At the r2SCAN+rVV10 level, tetragonal (P42/nmc) ZrO2 co-doped with 12.5 at.% Sc and 6.25 at.% Mo (cation basis) (cell and ions relaxed to zero stress, single Zr26Sc4Mo2O64 SQS cell) shows a mean Born effective charge of Sc of 4.07 e, a mean Born effective charge of Zr of 5.47 e, a mean Born effective charge of Mo of 6.00 e and a mean Born effective charge of O of -2.66 e.